First-principles data

1. Li4CuAlS4 in P21: PBE E_form -1.14 eV per atom
2. layered antiperovskite Li7O2Br3 in I4/mmm: PBE E_form -1.68 eV per atom
3. NaInF4 in I41/amd: r²SCANh E_form -2.91 eV per atom
4. Na2BiSb in P21/c: r²SCAN+rVV10 E_form -0.39 eV per atom
5. Y2NiRuO6 in P21/c: r²SCAN+U E_form -2.63 eV per atom
6. LaAuAl2Ge in I4mm: PBE E_form -0.68 eV per atom
7. Na2Fe2F7 in Imma: r²SCAN+U E_form -2.76 eV per atom
8. Pd2PtCu in Cmmm: r2SCAN E_form -0.11 eV per atom